{"formula": "Zr adatom on Ag(111)", "xc": "r2SCAN+rVV10", "remark": "this method missed its lab check on barriers", "adatom migration barrier for hopping in the most favourable direction [eV]": 0.011}
{"formula": "HfZrO4", "sg": "Pc, No. 7", "case": "La replacing Zr complexed with Ti replacing Hf, ordered phase of the alloy, minimum-energy defect configuration at each q", "xc": "DD-r2SCAN", "remark": "not checked against measurements", "algebraically smallest eigenvalue of Pij, the elastic dipole tensor, in the -1 charge state with EF at the valence-band edge (positive if the crystal expands) [eV]": 10.2, "intermediate principal value of the elastic dipole tensor (positive = expansive) for charge state -1, Fermi level at the VBM [eV]": 13.0, "highest elastic dipole principal value for the defect with charge -1, Fermi level at the top of the valence band (expansion positive) [eV]": 19.1}
{"formula": "amorphous In-Ga-Zn oxide (In:Ga:Zn = 1:4:1)", "case": "O atom (bonded to 1 In and 2 Ga; 2.74 Å from the defect) at interstitial H (charge -1; as H on metal; nearest metals Ga at 1.7 Å, Ga at 1.8 Å, Ga at 2.7 Å, Ga at 2.9 Å and Zn at 3.2 Å)", "xc": "LAK on r2SCAN geometries", "remark": "such values missed their lab check; a learned potential made the glass; usually not the lowest form at this charge", "¹⁷O NMR quadrupolar coupling parameter C_Q [MHz]": 5.21}
{"formula": "WSi2", "sg": "I4/mmm, No. 139", "case": "N at an interstitial site, ground-state configuration, N adjacent to 2 Si and 2 W, for NH3 reacting to give dissolved N and free H2", "xc": "r2SCAN", "remark": "not checked against measurements", "solution energy without ZPE correction [eV]": 4.21, "solution energy E_sol including zero-point energy [eV]": 3.81}
{"formula": "gaseous GeCl2(C2H4)", "case": "name: dichloro(ethylene)germanium", "xc": "binary-encounter-Bethe (BEB) theory on G0W0 levels//ωB97X-D3(BJ)", "remark": "not checked against measurements", "electron-impact TICS at 70 eV [Å²]": 16.4, "electron-impact TICS at 100 eV [Å²]": 15.5, "electron-impact TICS at 200 eV [Å²]": 11.8, "electron-impact TICS at 500 eV [Å²]": 6.66, "electron-impact TICS at 1000 eV [Å²]": 3.97}
{"formula": "monoclinic Ga2O3", "case": "Li replacing Ga complexed with Zn replacing Ga, charge 0, spin 1/2, on the Ga site with 4 O at a mean 1.84 Å and the Ga site with 4 O at a mean 1.84 Å, about C1 symmetry, nucleus: Ga with 4 O at 1.83 to 1.86 Å, 3.2 Å from the atom with the most spin", "xc": "HSE06", "⁶⁹Ga quadrupole coupling constant [MHz]": -15.3, "asymmetry parameter η": 0.85, "Voronoi spin population of the atom [electrons]": -0.003, "s contribution to the site's PAW-sphere spin magnetisation [electrons]": -0.002, "l = 1 component of the spin population in the atom's PAW sphere [electrons]": -0.003, "d-orbital spin population in the atom's PAW sphere [electrons]": 0.002}
{"formula": "Nb monomer at a close-packed step on Ir(100)", "xc": "transition-state theory on r2SCAN+rVV10", "remark": "this method missed its lab check on barriers; the prefactor is assumed, and may be tenfold off", "push-out rate per path for descending the step at 25 °C [s⁻¹]": 1.1e-09, "push-out rate per path for descending the step at 100 °C [s⁻¹]": 2.2e-05, "push-out rate per path for descending the step at 250 °C [s⁻¹]": 1.7, "push-out rate per path for descending the step at 400 °C [s⁻¹]": 910}
{"formula": "iron at the coincidence interface joining Ru(0001) to β-Si3N4(0001)", "case": "area per solute 1.58 nm², supercell with 25:3 surface cells, rotation angle 30°, in-plane strains in Si3N4 of 2.6% and 2.6%", "xc": "PBEsol", "remark": "not checked against measurements; an idealized interface, with no sites tried inside the Si3N4", "solute segregation energy to the lowest-energy site from a substitutional site in bulk Ru (negative if bound) [eV]": -0.36}
{"formula": "H-Ge(111) surface with each top Ge atom singly terminated", "case": "etch step (*Ge)GeHF2 + H2O(g) → *GeH + GeHF2(OH)(g) (H2O breaking the last Ge-Ge back bond), A_cell = 1.25 nm²", "xc": "transition-state theory on rev-vdW-DF2//r2SCAN+rVV10", "remark": "r2SCAN+rVV10 missed its lab check on barriers", "log₁₀ of the barrier-crossing rate (s⁻¹ per free site) from the gas phase at 25 °C and 1 Torr": -20.6, "log₁₀ of the barrier-crossing rate (s⁻¹ per free site) from the gas phase at 250 °C and 1 Torr": -10.6, "log₁₀ of the barrier-crossing rate (s⁻¹ per free site) from the gas phase at 600 °C and 1 Torr": -5.0, "log10(k/s⁻¹) for barrier crossing from the adsorbed state at 25 °C": -14.9, "log10(k/s⁻¹) for barrier crossing from the adsorbed state at 250 °C": -3.5}
{"formula": "monoclinic HfO2", "case": "Si replacing Hf complexed with H at an interstitial site, net spin moment: 0 μB for charge +1, 1 μB for charge 0", "xc": "DD-r2SCAN", "remark": "one charge is never the lowest (negative U); such values missed their lab check", "ΔE_rel at q = +1, initial geometry q = 0 [eV]": 3.10}
{"formula": "amorphous Ga-Zn oxide (Ga:Zn = 1:1)", "case": "H atom (neighbours Zn at 1.71 Å (which has 3 O), Zn at 1.77 Å (3 O); nearest O at 2.50 and 2.92 Å) at an O vacancy holding two H (charge 0; as two H on metals; the missing O was bonded to 1 Ga and 2 Zn; nearest metals Ga at 1.8 Å, Zn at 2.0 Å, Zn at 2.1 Å, Zn at 2.8 Å and Zn at 3.7 Å)", "xc": "LAK on r2SCAN geometries", "remark": "such values missed their lab check, which had only other elements; a learned potential made the glass", "electric quadrupole coupling constant C_Q of the ²H nucleus [MHz]": -0.038, "electric field gradient asymmetry parameter": 0.82}
{"formula": "amorphous Si2N2O surface bearing 1.7 NH2 groups, 3.4 OH groups and 3.4 NH groups per square nanometer", "case": "etch step (*N)(*O)2Si(NH2) + HF(g) + HF(g) → (*N)(*O)SiF(NH2) + *OH + HF(g) (HF breaking the Si-O back bond, with a second HF as the proton's relay), at the Si atom initially bonded to two O (1.63, 1.64 Å) and two N (1.71, 1.72 Å), 1.63 Å bond cleaved, 1.18 nm² surface cell", "xc": "HSE06-D3(BJ)//r2SCAN+rVV10", "remark": "not checked against measurements; one patch of a glass that a learned potential made; one site of one small amorphous model; the surface is metastable, as it has a lower form", "co-adsorption energy of the two reactant molecules (negative if bound) [eV]": -1.64, "reaction energy from separated reactants to separated products at the most favorable site found [eV]": -0.61}
{"formula": "O/Ru(0001) at θ = 1/4 ML, hcp hollow sites, (2×2)", "case": "band of the bend of CH bonded to two C and Ru (mixed with the C-C stretch of CH bonded to two C and Ru; the 3rd highest in wavenumber of 5 such; 6 modes per cell) at the reacting site after the step RuCp2 → C10H9Ru* + H* (RuCp2 dissociates at a C-H bond of a ring), 1.0 nm² per periodic cell", "xc": "r2SCAN+rVV10", "remark": "such values missed their lab check in r2SCAN+rVV10; the product may have lower forms", "lowest harmonic frequency in the band [1/cm]": 1011, "harmonic wavenumber of the highest mode in the band [1/cm]": 1068}
{"formula": "an extra Rh atom in amorphous GeS2", "case": "charge +2, Fermi level at mid-gap, mean over cells' lowest sites", "xc": "HSE06 on r2SCAN geometries", "remark": "not checked against measurements; a learned potential made the glass; the guest binds to a flaw of the glass in some cells; an electronic state is unsure; charge or spin leaves the guest in some cells; the glass settled further in some cells", "solution energy with a gas-phase Rh atom as reference [eV]": -2.98}
{"formula": "F at the Σ5 (310)[001] symmetric tilt grain boundary in fcc Al", "case": "number of solute atoms per unit GB area = 0.99 nm⁻²", "xc": "RPBE", "remark": "the same calculation in r2SCAN missed its lab check", "minimum segregation energy over all sites, relative to the most stable bulk Al site (negative if bound) [eV]": -0.56}
{"formula": "bare Cu2O(111)", "case": "C atom (in C2H6Ga; bonded to 3 H and Ga; one of 2 alike) of reacted GaMe3 (split into C2H6Ga (on O) and CH3O (with O from the slab, with no bond to the surface)), coverage 0.81 per nm²", "xc": "HSE06 ΔSCF on r2SCAN+rVV10 geometries", "remark": "not checked against measurements; another termination may be more stable; the surface is metastable, as it has a lower form; includes a rearrangement of the slab; other products may be lower", "chemical shift ΔEb of the C 1s core level relative to C with 3 H and one Ga as bonded neighbours in an isolated Ga(CH3)3 molecule [eV]": -0.85}